## interstitial hydrogen near the interfaces of SiO$_{2}$ on the polar basal faces of 4H-SiC, 0.3 Å into the amorphous SiO2 from interface 2, the C face, (000-1), of 4H-SiC against SiO2, bonded to 1 C + 1 Si at charge +1, bonded to 1 Si at charge -1
TASK results
remark: one site in one model; shallow levels aren't counted; its depth differs with its charge
stable charge with the Fermi level at the VBM of 4H-SiC: 1 e
stable charge with the Fermi level at the CBM of 4H-SiC: -1 e

## near-interface C dangling bond with three Si back-bonds at Al$_{2}$O$_{3}$/4H-SiC(0001), interface 2 (Al$_{2}$O$_{3}$ on the carbon face, (000-1), of 4H-SiC), 1.1 Å into the 4H-SiC
hybrid DFT (HSE06) results
remark: one site in one model; shallow levels aren't counted
stable charge with the Fermi level at the VBM of 4H-SiC: 0.00 e
stable charge with the Fermi level at the CBM of 4H-SiC: -1 e